First-principles data

Formula	Case	Theory	Remark	Result
m-HfO2(-111) fluorinated to 18.3 F per nm²	ligand transfer F* + AlCl(CH3)2 → CH3* + AlFCl(CH3), which hands CH3 to a top Hf atom (originally bonded to 5 F and 3 O), 1.31 nm² surface cell	HSE06-D3(BJ)//r2SCAN+rVV10	not checked against measurements; the starting site has a lower form; the surface is metastable, as it has a lower form	energy of the most stable bound state found, relative to the separated reactants -1.87 eV
surface site with coordination number 5 on α-AlF3(01-12)	ligand transfer F* + Al(C2H5)3 → C2H5* + AlF(C2H5)2, which hands C2H5 to a top Al atom (originally bonded to 5 F), 1.92 nm² surface cell	rev-vdW-DF2//r2SCAN+rVV10	not checked against measurements	energy of the most stable bound state found, relative to the separated reactants -2.11 eV
HfOF2 in amorphous form	ligand transfer F* + SiHCl(CH3)2 → Cl* + SiHF(CH3)2, which hands Cl to a top Hf atom (originally bonded to 6 F), 1.39 nm² surface cell	r2SCAN+rVV10	not checked against measurements; one site of one small amorphous model	energy of the most stable bound state found, relative to the separated reactants -1.41 eV; ΔE_reaction, most strongly bound state found to noninteracting products 1.28 eV
YF3(010) surface	ligand transfer F* + HCl → Cl* + HF, which hands Cl to a top Y atom (originally bonded to 8 F), 1.66 nm² surface cell	rev-vdW-DF2//r2SCAN+rVV10	not checked against measurements	energy of the most stable bound state found, relative to the separated reactants -0.64 eV; ΔE_reaction, most strongly bound state found to noninteracting products 0.81 eV
hexacoordinate site on the (01-12) face of GaF3	ligand transfer F* + SiHCl(CH3)2 → Cl* + SiHF(CH3)2, which hands Cl to a top Ga atom (originally bonded to 6 F), 2.01 nm² surface cell	ωB97M-V//r2SCAN+rVV10	not checked against measurements	energy of the most stable bound state found, relative to the separated reactants -2.06 eV; ΔE_reaction, most strongly bound state found to noninteracting products 1.42 eV